At the r2SCAN level, Y2Ir6B in Fm-3m shows a distance between the nearest iridium and boron atoms of 2.12 Å and a distance between the nearest yttrium and iridium atoms of 2.90 Å.
At the r2SCAN+rVV10 level, BaNiO3-type barium titanium selenide shows a distance between the nearest titanium and selenium atoms of 2.55 Å and a distance between the nearest barium and selenium atoms of 3.51 Å.